Computed values

PBE run on Er3Fe13C2 (P6/mmm) finished: cell length a = 5.021 angstrom, c lattice constant = 10.73 angstrom
PBEsol run on In3AlGa2N6 (P31m), +3% [0001] uniaxial strain finished: cell length a = 5.740 angstrom, c lattice constant = 5.646 angstrom, theoretical density = 6.132 g/cm³, ⟨d_NN⟩ = 1.984 angstrom, minimum distance from Ga to its nearest neighbors = 1.949 angstrom, longest Ga–neighbour distance in the first coordination sphere = 2.033 angstrom
r²SCAN run on ordered Hf0.25Ti0.75O2 (Pmmm) finished: cell length a = 3.034 angstrom, b lattice parameter = 6.573 angstrom, c lattice constant = 6.596 angstrom, theoretical density = 5.683 g/cm³, ⟨d_NN⟩ = 1.970 angstrom
PBEsol run on Cu finished: cell length a = 3.555 angstrom, theoretical density = 9.392 g/cm³, ⟨d_NN⟩ = 2.514 angstrom; vs experiment: a = 3.603 Å, density 8.93 g/cm³ (cubic, 298 K)
PBE+D3(BJ) run on Pt3TeSe5 (P3m1), biaxial ε_∥ = +4.5%, (0001) plane finished: cell length a = 3.995 angstrom, c lattice constant = 13.70 angstrom, theoretical density = 9.715 g/cm³, ⟨d_NN⟩ = 2.596 angstrom, minimum distance from Pt to its nearest neighbors = 2.581 angstrom, longest Pt–neighbour distance in the first coordination sphere = 2.658 angstrom
r²SCAN run on ordered In0.5Ga0.5Se (I222) finished: cell length a = 6.559 angstrom, b lattice parameter = 7.941 angstrom, c lattice constant = 8.022 angstrom, theoretical density = 5.445 g/cm³, ⟨d_NN⟩ = 2.670 angstrom
r²SCAN run on PtNiAl3 (P3m1), pressurized to 16 GPa finished: cell length a = 3.987 angstrom, c lattice constant = 4.922 angstrom, theoretical density = 8.204 g/cm³, ⟨d_NN⟩ = 2.395 angstrom, minimum distance from Pt to its nearest neighbors = 2.429 angstrom, longest Pt–neighbour distance in the first coordination sphere = 2.765 angstrom
PBE run on Mg3Mn20B6 (Fm-3m) finished: cell length a = 10.70 angstrom
PBE+U run on BaMn3SnO9 (P-6c2) finished: cell length a = 7.137 angstrom, c lattice constant = 10.38 angstrom
LDA run on InGa3Al2N6 (Cm), biaxial ε_∥ = +3%, (001) plane finished: cell length a = 12.12 angstrom, b lattice parameter = 3.279 angstrom, c lattice constant = 7.416 angstrom, theoretical density = 5.410 g/cm³, ⟨d_NN⟩ = 1.934 angstrom, minimum distance from In to its nearest neighbors = 2.097 angstrom
PBE run on Zn2SnGeO6 (R3), biaxial ε_∥ = +1%, (0001) plane finished: cell length a = 5.267 angstrom, c lattice constant = 13.65 angstrom, theoretical density = 6.352 g/cm³, ⟨d_NN⟩ = 1.975 angstrom, minimum distance from O to its nearest neighbors = 1.922 angstrom, longest O–neighbour distance in the first coordination sphere = 2.347 angstrom
PBE run on Ba2Ca3Co2Sb6 (Pbam) finished: cell length a = 12.70 angstrom, b lattice parameter = 14.18 angstrom, c lattice constant = 4.502 angstrom